* alpha-aluminum fluoride, Ruᵢ: r²SCAN shortest Ru–F separation, defect charge +2 2.04 Å, shortest Ru–F separation, defect charge +1 2.22 Å, shortest Ru–F separation, defect charge 0 2.04 Å, shortest Ru–F separation, defect charge -1 2.09 Å, shortest Ru–F separation, defect charge -2 2.07 Å
* fluorite calcium fluoride, Ru_Ca: r²SCAN (remark: this charge state isn't settled) shortest Ru–F separation, defect charge +1 2.08 Å, ruthenium displacement from the lattice site in the +1 charge state 0.00 Å, shortest Ru–F separation, defect charge 0 2.35 Å, ruthenium displacement from the lattice site in the 0 charge state 0.00 Å, shortest Ru–F separation, defect charge -1 2.11 Å, ruthenium displacement from the lattice site in the -1 charge state 1.28 Å